Computed values

* model SiOCH: methylated a-SiO₂, 2.8 Si-CH₃ nm⁻², 1.4 OH nm⁻², PH3 adsorbed, 1.45 nm² supercell, gas pressure 10 Pa: transition-state theory on r²SCAN+rVV10 (remark: not checked against measurements; one patch of a glass that a learned potential made; the slab may have a lower form) log10 of the equilibrium site occupancy (fraction of sites) by the intact molecule at 250 °C, neglecting reactions -7.0
* Ag(111) with 0.9 Cl per nm² on its terrace, etch step *AgCl + *Cl → AgCl2(g) (the Ag is an adatom, and takes Cl from the terrace), 1.15 nm² cell: RPBE//r²SCAN+rVV10 (remark: not checked against measurements) reaction energy to the adsorbed products, before desorption 0.03 eV, E_rxn to the adsorbed product (lowest-energy configuration found) -0.25 eV
* one Ru atom on free-standing monolayer h-BN with a six-atom hole (one ring): r²SCAN+rVV10 (remark: this method missed its lab check) adsorption energy at the most stable site, relative to the isolated atom (positive = bound) 6.18 eV, most favourable site energy per Ru atom relative to bulk Ru 0.49 eV, energy at the global minimum site vs. adatom on the pristine sheet -5.29 eV
* Ge₄Se₃S (space group P-1), Cl(Se) defect, chemically ordered alloy, 2i site, 3 Ge neighbors, mean bond length 2.56 Å: r²SCAN+rVV10 with HSE06 band edges (remark: this method missed its lab check) transition level (1+/1-) above Ev 1.25 eV, transition level (1+/1-) below Ec 0.21 eV
* [Ti(C₅H₇O₂)(OH)₃(H₂O)] in water, distorted octahedral, singlet, ligand bound by 2 carbonyl O; ligand, in any protonation state: acetylacetonate: B3LYP-D4/C-PCM with no outer waters maximum harmonic frequency ω_max 3828 cm⁻¹
* V_O defect in amorphous In-Ga-Zn oxide, In/Ga/Zn = 1/2/1, 171-atom supercell, sample 6: HISS + transition-state theory with r²SCAN prefactors (remark: a learned potential made the glass; not checked against measurements) activation energy for defect diffusion (charge +2, 100–400 °C) 1.57 eV, log10 of the diffusion pre-exponential factor D0 in cm²/s, charge state +2, 100 to 400 °C -0.8
* As₂Se₃ (space group C2/m), Naᵢ defect: r²SCAN+rVV10 nearest-neighbour distance dNN of Na (neighbour: Se), charge +1 2.77 angstrom
* F on O's site in amorphous In-Ga-Zn oxide (In:Ga:Zn = 5:1:6), at an O site originally bonded to Zn at 1.94 Å, Zn at 1.97 Å, Zn at 2.03 Å, In at 2.10 Å: DFT (r2SCAN) (remark: a learned potential made the glass; not checked against measurements; one site in one model) reaction energy Er for occupying the vacant O site from ½F₂ (charge state going from 0 to +1, electron chemical potential at the CBM, negative if downhill) -5.30 eV, reaction energy Er for occupying the vacant O site from ½F₂ (charge state going from +2 to +1, electron chemical potential at the CBM, negative if downhill) -4.22 eV
* W(110) (clean surface), reaction SiH2(NEt2)2 → SiH(NEt2)2* + H* (SiH2(NEt2)2 = bis(diethylamino)silane) at a full inhibitor layer of (dimethylamino)trimethylsilane (bound by SiMe3(NMe2) → SiC5H14N* + ½ H2; 2.0 per nm²), lateral cell area: 1.48 nm²: r²SCAN+rVV10 (remark: not checked against measurements; the inhibitors move aside, over an unknown barrier) reaction energy before product desorption, relative to the separated reactants -1.70 eV
* the aqueous oxidation of the Ge-Si bond of GeH2(SiH3)-SiH3 (a cluster model of SiGe) by H2O2 with HF, 3 further explicit waters, etchant at 1 mol/L, its parts already together, one-step oxidation: r²SCAN-D4/SMD//B3LYP-D4 (remark: this method missed its lab check; ωB97M-V's barriers for Ge and SiGe are far above those from measured etch rates) overall free-energy barrier ΔG‡ (25 °C, largest climb from the reactants or any earlier minimum) 86.3 kJ mol⁻¹, log10(k_Eyring/s⁻¹) per bond at 25 °C with 1 mol/L pre-associated etchant -2.3
* interstitial C at the asymmetric 70° grain boundary (10 -6 -4 1)/(8 -6 -2 -9) in hcp Ru, site ranked 19 of 94 from the most stable by a learned potential, 0.99 solute atoms per nm²: DFT (r2SCAN) minimum C-Ru distance 1.96 angstrom, QTAIM (Bader) atomic charge of the C solute -0.81 e, Voronoi volume of the C solute 10.1 Å³
* zincblende GaAs (space group F-43m), Wᵢ defect, charge 0, atom: As with 4 Ga at 2.44 to 2.50 Å and 1 W at 2.85 Å, 2.9 Å from the defect: HSE06 ΔSCF on r²SCAN geometries (remark: such values missed their lab check; one k-point can split like atoms by about 0.3 eV) As 3d binding energy shift with respect to the pristine bulk -0.08 eV
* solid Hf(C5Me5)(BH4)3, molecular crystal, space group P-1, 2 formula units per primitive cell, hypothetical packing copied from the Zr analogue: rev-vdW-DF2 average hafnium–carbon bond length 2.492 angstrom, average hafnium–boron bond length 2.336 angstrom, shortest intermolecular B···H distance 2.87 angstrom, shortest nonbonded H...H distance between molecules 2.17 angstrom, shortest intermolecular C···H distance 2.90 angstrom
* self-trapped holes (a peroxide at charge +2) in amorphous In-Ga oxide (In:Ga = 1:2), on atoms within a few Å of an O site at the top of the valence band, originally bonded to Ga at 1.84 Å, Ga at 1.87 Å, Ga at 1.89 Å, Fermi level at the conduction band minimum, against the perfect film: DFT (r2SCAN) (remark: a learned potential made the glass; not checked against measurements, and a related check on crystals missed; a single hole may be bound too weakly; one site in one model; the holes would rather be in the valence band) energy required to form the defect in charge state +1 2.00 eV
* the gas-phase reaction TaCl4(NC4H8) → TaCl4 + NC4H8, NC4H8: pyrrolidino: CCSD(T)//PBE0-D3(BJ) (remark: not checked against measurements) bond dissociation enthalpy at 298 K 326.6 kJ mol⁻¹
* Mo(110) (clean surface), reaction [C6H6N]* + MoOCl4 → Cl* + [C6H6N]MoOCl3* at a full inhibitor layer of aniline (bound by aniline → C6H6N* + ½ H2; 2.6 per nm²), 1.54 nm² supercell, gas pressure 10 Pa: transition-state theory on r²SCAN+rVV10 (remark: not checked against measurements; each molecule is taken to wait as the bound ion; the adsorbed precursor is ionized, so this holds only at about one per cell; the product can fall back, so it assumes a further step that takes 1 s; with estimated vibrations) log10(net TOF / s⁻¹) at 250 °C, without competing reactions -11.5, log10(net TOF / s⁻¹) at 400 °C, without competing reactions -9.1, log10(net TOF / s⁻¹) at 550 °C, without competing reactions -7.6
* β-Ga₂O₃ (space group C2/m), As(O) defect, threefold-coordinated O site with two tetrahedral Ga neighbors, -1 charge state, As displaced off-site, free-carrier scattering neglected, defect concentration 1×10²⁰ cm⁻³: PBEsol (partly with r²SCAN force constants) + T-matrix and Boltzmann transport (remark: the same calculation in r2SCAN missed its lab check on dopants that give free carriers; the defect's scattering is probably a little low) mean phonon-defect scattering rate τ⁻¹ at a frequency of 1.5 THz 8.5 ns⁻¹, mean phonon-defect scattering rate τ⁻¹ at a frequency of 2 THz 64 ns⁻¹, mean phonon-defect scattering rate τ⁻¹ at a frequency of 3 THz 120 ns⁻¹, mean phonon-defect scattering rate τ⁻¹ at a frequency of 4 THz 120 ns⁻¹, mean phonon-defect scattering rate τ⁻¹ at a frequency of 6 THz 110 ns⁻¹
* β-Si3N4(0001) with 6.0 F and 6.0 NH per nm², Al atom (in C2H6Al; bonded to 2 C, and to F of the surface) of reacted AlMe3 (split into C2H6AlF (with F from the slab, with no bond to the surface) and CH3 (on Si)), coverage 0.67 per nm²: r²SCAN ΔSCF on r²SCAN+rVV10 geometries (remark: its lab check passed, but had no case like this; its calibration, in a metal, may not carry over; other products may be lower) Al 2p3/2 BE (vs. E_vac of the adsorbate-free surface, one-point calibration to experiment) 79.76 eV
* a-InGaZnO (In:Ga:Zn = 2:3:1), O atom (bonded to 2 In and 2 Zn at 1.97 to 2.09 Å), undefected host, quenched structure no. 1: HSE06 on r²SCAN geometries (remark: such values missed their lab check; a learned potential made the glass) ¹⁷O QCC (C_Q) 2.90 MHz
* substitutional F at the O site in low-density amorphous InGaZnO₄ (ρ = 5.24 g/cm³), on a host O site, original nearest neighbours Zn (2.02 Å), Zn (2.04 Å), In (2.22 Å) and In (2.23 Å): hybrid DFT (HSE06) (remark: a learned potential made the glass; not checked against measurements; one site in one model) transition level (1+/1-) below Ec -0.52 eV
* gaseous dichlorobis(cyclopentadienyl)titanium (TiCp2Cl2), Ti atom (bonded to 2 Cl and 10 C), free molecule: HSE06 ΔSCF on r²SCAN+rVV10 geometries (remark: less sure for a transition metal in a compound) Ti 2p3/2 BE shift from Ti with 4 bonded Cl neighbors in TiCl₄ vapor -2.77 eV
* reaction COH* → OH* + C* on Ni/Si-terminated NiSi(010) (axes b < a < c): RPBE//rev-vdW-DF2 activation energy from the adsorbed reactant 0.62 eV
* Si–O scission by OH⁻(aq) at the Si(OH)₂-O linkage of the ring cluster Si(OH)₂O(SiH₂O) representing strained SiO₂, associative pathway, 3 additional explicit waters, etchant concentration 1 mol/L: DLPNO-CCSD(T)/CBS//B3LYP-D4 plus ωB97M-V/SMD solvation (remark: this method missed its lab check; in ωB97M-V/SMD it lies below a neighboring minimum, so is no barrier from that side) ΔG_TS1 relative to the sum of the isolated reactants (Si–O bond making, T = 25 °C) 9.0 kJ mol⁻¹, G(TS3, 2 H transfers) − ΣG(isolated reactants) at 25 °C 11.7 kJ mol⁻¹
* TiN(111) bearing a full monolayer of O on the next N sites, one third of them capped with H, vs. amorphous HfO₂ at 6.7 OH/nm², initial uptake of MoO2Cl2 after the inhibitor acetylacetone (enol) (100 Pa; a layer with a one-molecule gap in each cell wherever it stays), under 10 Pa of precursor: transition-state theory on rev-vdW-DF2//r²SCAN+rVV10 (no better than guessing on published processes) (remark: this method missed its lab check on sticking probabilities; first steps on ideal surfaces, not a film's selectivity; one patch of a glass that a learned potential made; the limits are for a further step that takes 1 s or no time; this approach missed its lab check on selectivity; uptake on HfO2 is rough; uptake on oxidised TiN is rough) lower limit of log10(uptake rate on oxidized TiN / uptake rate on HfO₂) at 250 °C -1.9, log10(rox-TiN/r_HfO₂) upper bound (250 °C) 0.9
* aqueous half-reaction [Pd(OH)6]²⁻ + 2 H⁺ + 2 e⁻ ⇌ [Pd(OH)4]²⁻ + 2 H2O: PBE0-D3(BJ)/SMD//B3LYP-D4 with no outer waters (remark: the same calculation in ωB97M-V/SMD missed its lab check; the method's mean absolute error on like measurements is 0.38 V) E⁰ vs. standard hydrogen electrode 1.30 V
* Rh8Zn5B4 (space group Cmmm), r2SCAN structure, axes c < a < b: r²SCAN + Boltzmann transport with a constant mean free path (remark: not checked against measurements) three-axis average of the transverse orbital MR at a field-mean free path product of 100 T nm 2.9 %, three-axis average of the transverse orbital MR at a field-mean free path product of 1000 T nm 69 %, longitudinal orbital magnetoresistance Δρ/ρ at Bℓ = 100 T nm, averaged over three axes 1.5 %, longitudinal orbital magnetoresistance Δρ/ρ at Bℓ = 1000 T nm, averaged over three axes 26 %
* dissociative attachment of a free electron to GeH₂(NH₂)₂ (gas phase, products GeH(NH₂)₂⁻ and H): B2GP-PLYP-D3(BJ)//ωB97X-D3(BJ) (remark: not checked against measurements) thermochemical reaction threshold ΔE(0 K) 2.02 eV
* calcium-doped tetragonal ZrO₂ (space group P42/nmc) with Ca on 3.12% of its cation sites and compensating vacancies on 1.56% of its O sites, epitaxial constraint: polar phase (001), biaxial strain +1%, orientation of lowest energy for this phase, 1 SQS, Zr₃₁CaO₆₃: DFT (LDA) (remark: not checked against measurements) shortest lattice parameter of the pseudocubic cell 5.005 angstrom, pseudocubic lattice parameter bpc, with apc ≤ bpc ≤ cpc 5.070 angstrom, largest pseudocubic lattice parameter 5.266 angstrom
* vacuum-separated ZrO₂ (111) slab containing 3 cation planes and constructed from the non-centrosymmetric orthorhombic structure (space group Pca2_1), polarization along c, 1 F⁻ adsorbed on the positive surface and 1 O replaced by F on the negative surface per 46 Å² cell: one-shot HSE06 on r²SCAN+rVV10 orbitals and geometries (remark: this method missed its lab check; the k-mesh can miss a band edge) bulk-referenced ionization potential of the positively polarized surface 8.33 eV, bulk-referenced ionization potential of the negatively polarized surface 8.01 eV
* the reaction cyclo[BBB]* → BBB* on Rh(111): harmonic transition-state theory on r²SCAN+rVV10//rev-vdW-DF2 (remark: the same calculation in rev-vdW-DF2 missed its lab check on barriers; the saddle has no imaginary mode on a rigid slab; the slab's lower magnetic state isn't used) log10 of the forward rate constant in s⁻¹ at 200 °C 12.8, log10 of the forward rate constant in s⁻¹ at 300 °C 12.8, log10 of the forward rate constant in s⁻¹ at 400 °C 12.8, log₁₀ of the backward rate constant kb (s⁻¹) at 300 °C 4.3
* gas-phase reaction La(acnac)3 → La(acnac)2 + acnac, acnac: 4-methylamino-3-penten-2-onato: a collision-limit estimate on r²SCAN-D4//PBE0-D3(BJ) (remark: not checked against measurements; the functionals disagree widely) upper bound on log10(k∞/s⁻¹) at 200 °C -25.9, upper bound on log10(k∞/s⁻¹) at 300 °C -17.7, upper bound on log10(k∞/s⁻¹) at 400 °C -12.0
* gas-phase dissociative ionization e⁻ + SiH3CH2SiH2Me → SiH3CH2SiHCH3⁺ (rearranged) + H + 2 e⁻, parent molecule: 1,3-disilabutane: B2GP-PLYP-D3(BJ)//ωB97X-D3(BJ) (remark: not checked against measurements) thermochemical reaction threshold ΔE(0 K) 10.08 eV